DFT results

At the r²SCAN+rVV10 level, AgNaBr<sub>2</sub> in P4/mmm shows an electron effective mass of 0.26 m_e.

At the r2SCAN level, Sn<sub>2</sub>PbGeS<sub>4</sub> in Pmc2<sub>1</sub> shows an electron effective mass of 0.42 m_e.

According to r2SCAN, rock salt strontium telluride in Fm-3m has an electron effective mass of 0.37 m_e.

According to r²SCAN+rVV10, AgMgInI6 in R3 has an electron effective mass of 2.00 m_e.

According to r²SCAN+D4, CuLu<sub>2</sub>LiSe<sub>4</sub> in P2<sub>1</sub>/m has an electron effective mass of 0.66 m_e.

According to r2SCAN, YRbO<sub>2</sub> in P6<sub>3</sub>/mmc has an electron effective mass of 0.65 m_e.

At the r2SCAN level, Sn<sub>2</sub>Rb<sub>2</sub>O<sub>3</sub> in R-3m shows an electron effective mass of 0.47 m_e.

At the r2SCAN level, NaSbSe<sub>2</sub> in Fd-3m shows an electron effective mass of 0.28 m_e.

At the r²SCAN+rVV10 level, Y<sub>2</sub>CaTe<sub>4</sub> in P2/m shows an electron effective mass of 0.38 m_e.

According to r2SCAN, ZnSr<sub>2</sub>TeO<sub>6</sub> in C2/m has an electron effective mass of 0.37 m_e.

According to r2SCAN, CrSmS<sub>3</sub> in Pnma has an electron effective mass of 0.52 m_e.

According to r²SCAN+rVV10, vacancy-ordered double perovskite cesium hexaiodostannate has an electron effective mass of 0.23 m_e.

According to r2SCAN, LiAgY2S4 in R-3m has an electron effective mass of 0.83 m_e.

According to r2SCAN, WZn<sub>3</sub>O<sub>6</sub> in R3 has an electron effective mass of 1.10 m_e.

At the r2SCAN level, Sc2TeO6 in P-31m shows an electron effective mass of 1.02 m_e.

At the r²SCAN+rVV10 level, CsAgTe in P63/mmc shows an electron effective mass of 0.13 m_e.

At the r2SCAN level, Mg<sub>2</sub>AsI in R-3m shows an electron effective mass of 0.47 m_e.

At the r2SCAN level, ZnAl2Se4 in Fd-3m shows an electron effective mass of 0.36 m_e.

At the r²SCAN+rVV10 level, Sn<sub>2</sub>RbCsBr<sub>6</sub> in Amm2 shows an electron effective mass of 0.18 m_e.

According to r2SCAN, ScCuS<sub>2</sub> in P3m1 has an electron effective mass of 0.86 m_e.

At the r2SCAN level, CuBaSbSe<sub>3</sub> in P2<sub>1</sub>/m shows an electron effective mass of 0.30 m_e.

At the PBE level, Ga<sub>2</sub>LiSbO<sub>6</sub> in R3 shows an electron effective mass of 0.31 m_e.

According to r²SCAN+rVV10, ZnGeSbP in Cc has an electron effective mass of 0.22 m_e.

At the r²SCAN+rVV10 level, In<sub>3</sub>SCl in R3c shows an electron effective mass of 0.45 m_e.

At the r2SCAN level, monoclinic copper germanium sulfide in Cc shows an electron effective mass of 0.18 m_e.

According to r2SCAN, Zn<sub>4</sub>KAsP<sub>2</sub> in R-3m has an electron effective mass of 0.32 m_e.

At the r²SCAN+D4 level, CdSb<sub>2</sub>S<sub>3</sub>I<sub>2</sub> in C2/m shows an electron effective mass of 0.45 m_e.

According to r²SCAN+rVV10, B<sub>2</sub>SeS in P6<sub>3</sub>mc has an electron effective mass of 0.44 m_e.

At the r²SCAN+rVV10 level, Bi<sub>3</sub>IrRh<sub>2</sub>Zr<sub>3</sub> in P3m1 shows an electron effective mass of 0.46 m_e.

At the r²SCAN+rVV10 level, CdBa<sub>2</sub>As<sub>2</sub> in Cmc2<sub>1</sub> shows an electron effective mass of 0.19 m_e.

According to r2SCAN, InNaS<sub>2</sub> in R-3m has an electron effective mass of 0.44 m_e.

According to r2SCAN, AlPO4 in Cmcm has an electron effective mass of 0.46 m_e.